freestanding HfO<sub>2</sub> membrane with (100) faces and 6 cation layers, derived from the polar oIII polymorph (Pca2_1), polar axis c, 1×2 cell, bare, doped with 1 Si for Hf per 51 Å² cell, dopants in the outermost cation layer; r2SCAN on r2SCAN+rVV10 geometries (remark: not checked against measurements; the doped film is only metastable); solution energy with α-cristobalite consumed and monoclinic HfO<sub>2</sub> released: 0.016 eV per Si; E<sub>vac</sub> offset change vs. undoped film (dopant-side face − far face): -0.04 eV